DFT results

compound; symmetry; system; theory; remark; result; lab value
Cs5RbO2Br2; I4/mmm; -; MACE-MPA-0 (machine-learned potential); doubtful: the cell and its end members may not have kept one structure; ΔH_mix relative to Rb3OBr (Pm-3m) and Cs3OBr (Pm-3m) 3.073 meV atom⁻¹; -
HgInGaTe4 (mercury indium gallium telluride); I-4, No. 82; -; r2SCAN meta-GGA; -; "isotropic aggregate VS 1.580 km s⁻¹; ΘD (elastic) 161.5 K"; -
TiO2(B); C2/m; (001) surface, 12.5 Å film; HSE06 hybrid DFT; -; theoretical electronic band gap 4.0 eV; TiO2 (TiO2 (B), C2/m): band gap 3.0 eV (n-type)
HfSnS4 (hafnium tin sulfide); Imma, No. 74; Al incorporated on the Sn sublattice, 1 out of 4; r2SCAN meta-GGA; doubtful: it includes the strain energy of another functional's geometry; substitutional energy -0.8 eV; -